r²SCAN+rVV10 with HSE06 band edges predicts that the TiTe2(0001) [P-3m1]/MoTe2(0001) [P6_3/mmc] interface (remark: this method failed a lab check: a barrier's change between two metals on one substrate) has an Ec − EF at the interface of 0.806 eV and an EF − Ev at the interface of 0.403 eV.